Relaxed structures from a DFT study of these cases:
- the reaction Al(OH)* + F* + H2O(g) → Al(OH)2* + HF(g) at a top Al atom (originally bonded to 6 F) on α-AlF3(01-12) at its sixfold site
- the reaction Al(OH)2* + F* → Al vacancy + AlF(OH)2(g) at a top Al atom (originally bonded to 6 F) on α-AlF3(01-12) at its sixfold site
- the reaction Al* + 3 F* → Al vacancy + AlF3(g) at a top Al atom (originally bonded to 6 F) on α-AlF3(01-12) at its sixfold site
- the reaction Al* + 3 F* + 2 H2O(g) → Al vacancy + AlF(OH)2(g) + 2 HF(g) at a top Al atom (originally bonded to 6 F) on α-AlF3(01-12) at its sixfold site
- the vacancy left by removing a top Al atom (originally bonded to 6 F) and 3 F on α-AlF3(01-12) at its sixfold site
- the etch reaction AlF3(s) + 2 H2O(g) → AlF(OH)2(g) + 2 HF(g) of bulk AlF3 (R-3c)
- a top Al atom (originally bonded to 6 F) carrying 1 OH (the surface has 1 F fewer) on α-AlF3(01-12) at its sixfold site
- a top Al atom (originally bonded to 6 F) carrying 2 OH (the surface has 2 F fewer) on α-AlF3(01-12) at its sixfold site

They can include metastable forms and reference structures, such as a clean host or a free molecule. Learned potentials proposed many of the starting structures, and made any amorphous part.

A slab (Al48F142H2O2), relaxed in r2SCAN+rVV10 with the first 56 atoms held:
194
Lattice="13.872 0 0 0.5614 13.8607 0 0 0 30" pbc="T T F"
F 6.68 0.451 6
F 13.616 0.451 6.001
F 3.353 3.916 6
F 10.285 3.914 6.001
F 6.958 7.379 6.001
F 13.898 7.383 6
F 3.633 10.847 6
F 10.57 10.849 6
F 1.965 0.369 7.363
F 8.901 0.369 7.363
F 3.991 1.794 7.396
F 10.927 1.794 7.397
F 5.574 3.834 7.363
F 12.509 3.834 7.362
F 0.663 5.26 7.395
F 7.6 5.259 7.396
F 2.246 7.3 7.363
F 9.181 7.299 7.362
F 4.272 8.725 7.396
F 11.207 8.725 7.395
F 5.854 10.765 7.363
F 12.791 10.765 7.363
F 0.944 12.19 7.396
F 7.88 12.19 7.396
Al 0.153 0.141 7.579
Al 7.089 0.141 7.579
Al 3.762 3.606 7.579
Al 10.697 3.606 7.58
Al 0.434 7.072 7.579
Al 7.37 7.071 7.579
Al 4.042 10.536 7.579
Al 10.978 10.537 7.579
Al 3.605 0.18 7.966
Al 10.541 0.18 7.967
Al 0.277 3.646 7.966
Al 7.214 3.645 7.967
Al 3.886 7.111 7.966
Al 10.822 7.111 7.965
Al 0.559 10.576 7.966
Al 7.494 10.576 7.966
F 6.93 1.913 8.076
F 13.866 1.913 8.076
F 2.002 3.298 8.083
F 8.938 3.297 8.086
F 3.603 5.378 8.076
F 10.539 5.378 8.075
F 5.611 6.763 8.085
F 12.546 6.763 8.082
F 7.211 8.843 8.075
F 14.147 8.843 8.077
F 2.283 10.227 8.084
F 9.219 10.228 8.083
F 3.883 12.308 8.076
F 10.819 12.308 8.077
F 5.891 13.693 8.084
F 12.827 13.693 8.084
F 4.144 3.342 9.423
F 11.075 3.338 9.429
F 0.81 6.801 9.421
F 7.746 6.804 9.425
F 4.422 10.272 9.422
F 11.352 10.268 9.423
F 1.093 13.738 9.428
F 8.031 13.734 9.424
F 3.298 0.601 9.618
F 10.241 0.591 9.626
F 6.908 4.068 9.617
F 13.838 4.072 9.613
F 3.574 7.534 9.616
F 10.512 7.526 9.618
F 7.175 11.001 9.612
F 14.11 11.011 9.606
F 5.461 0.597 10.887
F 12.396 0.591 10.891
F 0.673 2.018 10.882
F 7.61 2.013 10.881
F 2.136 4.071 10.869
F 9.072 4.055 10.891
F 4.278 5.486 10.889
F 11.21 5.474 10.901
F 5.736 7.529 10.887
F 12.671 7.526 10.882
F 0.946 8.944 10.851
F 7.878 8.943 10.877
F 2.412 10.998 10.859
F 9.341 10.985 10.872
F 4.556 12.414 10.892
F 11.498 12.404 10.893
Al 0.275 0.277 11.15
Al 7.217 0.274 11.142
Al 3.885 3.745 11.14
Al 0.552 7.21 11.137
Al 7.489 7.205 11.142
Al 4.158 10.675 11.139
Al 11.095 10.668 11.141
Al 10.823 3.729 11.15
Al 0.423 3.75 11.344
Al 0.696 10.673 11.324
Al 7.626 10.674 11.342
Al 3.746 0.284 11.358
Al 10.691 0.266 11.383
Al 7.356 3.741 11.354
Al 4.021 7.215 11.354
Al 10.96 7.205 11.358
F 3.496 2.047 11.615
F 10.442 2.029 11.632
F 5.602 3.42 11.609
F 12.543 3.417 11.61
F 7.105 5.506 11.615
F 14.037 5.515 11.608
F 2.268 6.892 11.613
F 9.206 6.886 11.615
F 3.768 8.978 11.612
F 10.709 8.969 11.619
F 12.817 10.34 11.594
F 5.872 10.352 11.607
F 7.385 12.437 11.611
F 14.323 12.431 11.609
F 2.553 13.822 11.619
F 9.495 13.809 11.621
F 6.916 0.742 12.876
F 13.834 0.751 12.881
F 3.586 4.207 12.878
F 10.52 4.172 12.892
F 7.187 7.667 12.88
F 14.12 7.69 12.875
F 3.853 11.134 12.884
F 10.768 11.136 12.871
F 1.131 10.354 13.021
F 4.129 0.016 13.081
F 0.834 3.503 13.053
F 7.739 3.469 13.073
F 11.348 6.938 13.082
F 4.4 6.955 13.078
F 7.987 10.389 13.059
F 11.655 13.843 13.112
F 12.949 11.04 14.233
F 1.295 12.528 14.253
F 9.083 0.613 14.431
F 4.269 2.148 14.431
F 5.732 4.097 14.441
F 12.673 4.117 14.383
F 0.943 5.636 14.402
F 7.876 5.602 14.409
F 2.391 7.595 14.447
F 9.335 7.557 14.439
F 4.522 9.084 14.436
F 11.518 9.064 14.438
F 8.163 12.523 14.392
Al 0.384 0.415 14.531
Al 7.345 0.409 14.519
F 2.131 0.642 14.476
F 11.252 2.118 14.514
Al 3.989 3.885 14.53
Al 10.941 3.858 14.542
Al 7.591 7.336 14.53
Al 0.652 7.375 14.528
Al 4.247 10.82 14.539
Al 11.203 10.797 14.514
F 5.999 11.021 14.466
Al 0.823 10.832 14.796
Al 3.902 0.402 14.931
Al 0.56 3.883 14.892
Al 7.504 3.854 14.918
Al 4.16 7.332 14.925
Al 11.103 7.318 14.927
Al 7.774 10.774 14.897
Al 10.888 0.345 15
F 9.55 10.394 15.027
F 5.708 0.087 15.087
F 0.255 2.101 15.065
F 7.202 2.055 15.132
F 9.303 3.544 15.09
F 2.361 3.575 15.097
F 3.855 5.536 15.125
F 10.807 5.513 15.14
F 5.958 7.015 15.094
F 12.911 7.035 15.116
F 0.513 9.044 15.122
F 7.44 8.979 15.138
F 2.607 10.517 15.12
F 4.142 12.462 15.142
O 13.269 13.859 15.311
O 11.085 12.368 15.359
H 13.344 13.06 15.867
H 10.535 12.388 16.153
F 14.261 11.421 16.319
F 3.656 0.809 16.523
F 0.251 4.303 16.471
F 7.226 4.279 16.499
F 3.885 7.743 16.512
F 10.814 7.735 16.51
F 7.585 11.224 16.49
F 10.413 0.77 16.557

A slab (Al48F142H2O2), relaxed in r2SCAN+rVV10 with the first 56 atoms held:
194
Lattice="13.872 0 0 0.5614 13.8607 0 0 0 30" pbc="T T F"
F 6.68 0.451 6
F 13.616 0.451 6.001
F 3.353 3.916 6
F 10.285 3.914 6.001
F 6.958 7.379 6.001
F 13.898 7.383 6
F 3.633 10.847 6
F 10.57 10.849 6
F 1.965 0.369 7.363
F 8.901 0.369 7.363
F 3.991 1.794 7.396
F 10.927 1.794 7.397
F 5.574 3.834 7.363
F 12.509 3.834 7.362
F 0.663 5.26 7.395
F 7.6 5.259 7.396
F 2.246 7.3 7.363
F 9.181 7.299 7.362
F 4.272 8.725 7.396
F 11.207 8.725 7.395
F 5.854 10.765 7.363
F 12.791 10.765 7.363
F 0.944 12.19 7.396
F 7.88 12.19 7.396
Al 0.153 0.141 7.579
Al 7.089 0.141 7.579
Al 3.762 3.606 7.579
Al 10.697 3.606 7.58
Al 0.434 7.072 7.579
Al 7.37 7.071 7.579
Al 4.042 10.536 7.579
Al 10.978 10.537 7.579
Al 3.605 0.18 7.966
Al 10.541 0.18 7.967
Al 0.277 3.646 7.966
Al 7.214 3.645 7.967
Al 3.886 7.111 7.966
Al 10.822 7.111 7.965
Al 0.559 10.576 7.966
Al 7.494 10.576 7.966
F 6.93 1.913 8.076
F 13.866 1.913 8.076
F 2.002 3.298 8.083
F 8.938 3.297 8.086
F 3.603 5.378 8.076
F 10.539 5.378 8.075
F 5.611 6.763 8.085
F 12.546 6.763 8.082
F 7.211 8.843 8.075
F 14.147 8.843 8.077
F 2.283 10.227 8.084
F 9.219 10.228 8.083
F 3.883 12.308 8.076
F 10.819 12.308 8.077
F 5.891 13.693 8.084
F 12.827 13.693 8.084
F 4.14 3.339 9.423
F 11.074 3.337 9.427
F 0.811 6.8 9.421
F 7.748 6.804 9.422
F 4.425 10.27 9.42
F 11.354 10.274 9.431
F 1.084 13.734 9.427
F 8.027 13.738 9.424
F 3.301 0.604 9.617
F 10.251 0.588 9.629
F 6.896 4.075 9.612
F 13.833 4.068 9.614
F 3.574 7.534 9.616
F 10.513 7.529 9.618
F 7.183 11.006 9.61
F 14.12 11.003 9.613
F 5.464 0.609 10.893
F 12.39 0.583 10.939
F 0.665 2.011 10.872
F 7.605 2.02 10.877
F 2.126 4.059 10.869
F 9.066 4.061 10.872
F 4.274 5.481 10.883
F 11.21 5.475 10.898
F 5.737 7.53 10.882
F 12.674 7.521 10.88
F 0.954 8.939 10.868
F 7.885 8.946 10.862
F 2.419 10.995 10.862
F 9.351 10.993 10.89
F 4.567 12.415 10.884
F 11.503 12.407 10.913
Al 0.28 0.27 11.146
Al 7.213 0.278 11.144
Al 3.878 3.743 11.139
Al 10.815 3.732 11.145
Al 0.554 7.202 11.138
Al 7.491 7.212 11.138
Al 4.166 10.673 11.137
Al 11.105 10.668 11.156
Al 0.414 3.739 11.348
Al 7.35 3.751 11.34
Al 0.707 10.668 11.342
Al 7.632 10.676 11.337
Al 3.752 0.282 11.355
Al 10.675 0.267 11.394
Al 4.024 7.211 11.352
Al 10.962 7.206 11.357
F 3.493 2.044 11.616
F 10.428 2.033 11.628
F 5.596 3.425 11.609
F 12.533 3.414 11.61
F 7.101 5.514 11.608
F 14.039 5.503 11.612
F 2.271 6.883 11.611
F 9.207 6.888 11.613
F 3.773 8.975 11.613
F 10.715 8.969 11.623
F 5.879 10.347 11.6
F 12.828 10.337 11.603
F 7.375 12.438 11.604
F 14.333 12.43 11.62
F 2.563 13.812 11.61
F 9.484 13.805 11.608
F 13.875 0.747 12.876
F 6.96 0.752 12.886
F 3.554 4.204 12.874
F 10.502 4.181 12.885
F 7.19 7.684 12.876
F 14.12 7.667 12.874
F 3.869 11.141 12.875
F 10.809 11.129 12.894
F 1.141 10.381 13.045
F 7.997 10.366 13.046
F 4.157 0.025 13.075
F 0.809 3.463 13.064
F 7.748 3.498 13.054
F 4.41 6.933 13.071
F 11.351 6.94 13.079
F 11.514 13.842 13.153
F 12.986 11.043 14.287
F 8.175 12.531 14.264
F 2.157 0.66 14.421
F 4.291 2.161 14.448
F 12.66 4.08 14.4
F 5.706 4.174 14.358
F 0.939 5.602 14.397
F 7.886 5.629 14.405
F 2.399 7.56 14.432
F 9.344 7.579 14.424
F 4.547 9.072 14.387
F 1.295 12.534 14.377
Al 0.424 0.409 14.517
Al 7.316 0.405 14.55
F 11.195 2.119 14.47
Al 3.975 3.895 14.523
Al 10.918 3.851 14.533
Al 0.656 7.34 14.524
Al 7.6 7.369 14.528
F 11.543 9.061 14.461
Al 4.266 10.808 14.526
Al 11.246 10.799 14.544
F 6.014 11.024 14.465
Al 3.907 0.398 14.921
Al 0.549 3.856 14.906
Al 7.448 3.894 14.872
Al 4.168 7.333 14.911
Al 11.107 7.314 14.924
Al 0.844 10.797 14.868
Al 7.804 10.807 14.864
F 12.682 0.04 15.047
Al 10.878 0.315 15.046
O 9.016 0.673 15
F 9.575 10.412 15.017
F 5.698 0.049 15.11
F 0.263 2.051 15.13
F 7.043 2.121 15.054
F 9.264 3.539 15.102
F 2.352 3.559 15.098
F 3.844 5.536 15.145
F 10.789 5.504 15.124
F 5.97 7.028 15.089
F 12.908 7.001 15.108
F 0.525 8.994 15.108
F 7.46 9.009 15.15
F 2.643 10.479 15.106
F 4.135 12.459 15.116
O 11.135 12.36 15.414
H 9.041 1.39 15.652
H 10.562 12.351 16.192
F 0.501 11.227 16.436
F 7.638 11.329 16.439
F 3.624 0.786 16.511
F 0.246 4.288 16.481
F 7.173 4.294 16.463
F 10.8 7.711 16.508
F 3.901 7.774 16.491
F 10.868 0.864 16.644

A slab (Al48F142H2O2), relaxed in r2SCAN+rVV10 with the first 56 atoms held:
194
Lattice="13.872 0 0 0.5614 13.8607 0 0 0 30" pbc="T T F"
F 6.68 0.451 6
F 13.616 0.451 6.001
F 3.353 3.916 6
F 10.285 3.914 6.001
F 6.958 7.379 6.001
F 13.898 7.383 6
F 3.633 10.847 6
F 10.57 10.849 6
F 1.965 0.369 7.363
F 8.901 0.369 7.363
F 3.991 1.794 7.396
F 10.927 1.794 7.397
F 5.574 3.834 7.363
F 12.509 3.834 7.362
F 0.663 5.26 7.395
F 7.6 5.259 7.396
F 2.246 7.3 7.363
F 9.181 7.299 7.362
F 4.272 8.725 7.396
F 11.207 8.725 7.395
F 5.854 10.765 7.363
F 12.791 10.765 7.363
F 0.944 12.19 7.396
F 7.88 12.19 7.396
Al 0.153 0.141 7.579
Al 7.089 0.141 7.579
Al 3.762 3.606 7.579
Al 10.697 3.606 7.58
Al 0.434 7.072 7.579
Al 7.37 7.071 7.579
Al 4.042 10.536 7.579
Al 10.978 10.537 7.579
Al 3.605 0.18 7.966
Al 10.541 0.18 7.967
Al 0.277 3.646 7.966
Al 7.214 3.645 7.967
Al 3.886 7.111 7.966
Al 10.822 7.111 7.965
Al 0.559 10.576 7.966
Al 7.494 10.576 7.966
F 6.93 1.913 8.076
F 13.866 1.913 8.076
F 2.002 3.298 8.083
F 8.938 3.297 8.086
F 3.603 5.378 8.076
F 10.539 5.378 8.075
F 5.611 6.763 8.085
F 12.546 6.763 8.082
F 7.211 8.843 8.075
F 14.147 8.843 8.077
F 2.283 10.227 8.084
F 9.219 10.228 8.083
F 3.883 12.308 8.076
F 10.819 12.308 8.077
F 5.891 13.693 8.084
F 12.827 13.693 8.084
F 4.14 3.339 9.421
F 11.074 3.339 9.429
F 0.812 6.799 9.42
F 7.748 6.806 9.423
F 4.423 10.271 9.422
F 11.354 10.271 9.426
F 1.092 13.735 9.426
F 8.029 13.735 9.424
F 3.294 0.602 9.617
F 10.244 0.592 9.627
F 6.9 4.071 9.614
F 13.833 4.07 9.612
F 3.574 7.535 9.615
F 10.512 7.529 9.617
F 7.182 11.002 9.613
F 14.12 11.004 9.612
F 5.458 0.6 10.886
F 12.397 0.591 10.904
F 0.668 2.012 10.884
F 7.603 2.015 10.877
F 2.13 4.064 10.863
F 9.066 4.057 10.882
F 4.275 5.483 10.882
F 11.211 5.476 10.893
F 5.738 7.53 10.881
F 12.673 7.522 10.88
F 0.953 8.941 10.861
F 7.884 8.946 10.877
F 2.416 10.995 10.869
F 9.348 10.991 10.881
F 4.56 12.415 10.888
F 11.501 12.408 10.897
Al 0.275 0.27 11.143
Al 7.214 0.277 11.141
Al 3.88 3.743 11.137
Al 0.554 7.206 11.135
Al 7.49 7.208 11.141
Al 4.164 10.673 11.14
Al 11.102 10.67 11.147
Al 10.817 3.734 11.151
Al 0.417 3.746 11.338
Al 7.349 3.745 11.347
Al 0.703 10.667 11.341
Al 7.632 10.676 11.345
Al 3.746 0.282 11.356
Al 10.686 0.269 11.386
Al 4.024 7.212 11.351
Al 10.96 7.206 11.358
F 3.491 2.045 11.613
F 10.436 2.034 11.632
F 5.594 3.421 11.605
F 12.54 3.415 11.609
F 7.101 5.51 11.61
F 14.041 5.508 11.612
F 2.271 6.886 11.61
F 9.206 6.886 11.613
F 3.773 8.975 11.615
F 10.713 8.97 11.619
F 12.823 10.339 11.601
F 5.878 10.35 11.605
F 7.382 12.44 11.61
F 14.328 12.429 11.616
F 2.554 13.817 11.618
F 9.49 13.813 11.62
F 6.913 0.742 12.876
F 13.849 0.73 12.886
F 3.567 4.203 12.875
F 10.509 4.191 12.885
F 7.189 7.675 12.879
F 14.12 7.679 12.87
F 3.868 11.14 12.88
F 10.795 11.137 12.879
F 1.129 10.367 13.044
F 4.123 0.021 13.082
F 0.834 3.484 13.051
F 7.722 3.472 13.061
F 4.414 6.939 13.069
F 11.343 6.935 13.08
F 7.998 10.401 13.061
F 11.625 13.852 13.116
F 12.69 4.192 14.329
F 12.975 11.019 14.301
F 1.267 12.518 14.34
F 4.267 2.148 14.431
F 5.716 4.113 14.408
F 0.984 5.633 14.406
F 7.863 5.612 14.402
F 2.405 7.595 14.406
F 4.557 9.078 14.407
F 11.523 9.061 14.426
F 8.18 12.542 14.392
Al 0.404 0.376 14.524
Al 7.326 0.419 14.524
F 2.127 0.65 14.483
F 9.063 0.675 14.467
Al 3.979 3.886 14.526
Al 10.921 3.884 14.543
Al 7.59 7.347 14.531
Al 0.664 7.366 14.518
F 9.336 7.561 14.452
Al 4.267 10.813 14.532
Al 11.221 10.801 14.527
F 6.013 11.038 14.462
O 11.337 2.152 14.686
Al 3.907 0.398 14.934
H 12.286 2.126 14.867
Al 0.562 3.91 14.864
Al 7.48 3.865 14.902
Al 4.164 7.335 14.909
Al 11.111 7.326 14.927
Al 0.834 10.793 14.867
Al 7.793 10.786 14.901
Al 10.813 0.369 15.008
F 9.563 10.395 15.033
F 5.7 0.074 15.091
F 0.205 2.076 15.06
F 7.156 2.067 15.118
F 2.346 3.557 15.093
F 9.264 3.562 15.056
F 3.841 5.534 15.127
F 5.958 7.018 15.098
F 12.919 7.009 15.094
F 0.526 9.002 15.131
F 7.442 8.991 15.134
F 2.638 10.485 15.098
F 4.134 12.461 15.135
F 12.685 0.055 15.17
F 10.796 5.526 15.157
O 11.087 12.394 15.314
H 10.756 12.42 16.223
F 0.513 11.258 16.431
F 3.645 0.809 16.522
F 0.219 4.256 16.452
F 7.19 4.28 16.486
F 10.842 7.75 16.511
F 3.865 7.757 16.488
F 7.58 11.235 16.489
F 10.453 0.629 16.633
